substitutional Ti (Si site) at the (101) twin boundary of NiSi in the MnP structure, 1.98 solute atoms/nm²
functional: LAK + Landauer transport
remark: the same calculation in r2SCAN missed its lab check on pure metals' clean boundaries; a lower structure may exist; may not be converged
specific resistance added to the clean boundary's: 0.45 fΩ m²
specific resistance: 2.20 fΩ m²
mean electron reflection probability: 57.7 %
Landauer conductance per area: 0.2620 ×10¹⁵ S/m²